According to r2SCAN+rVV10, a single Au adatom on Cu(110) under 3% of biaxial compression (remark: not checked against measurements) has an E_a for hopping along the fast-diffusion direction of 0.417 eV, a hopping diffusion barrier along the second easiest direction of 0.972 eV and an E_a for exchange with a surface atom of 0.243 eV.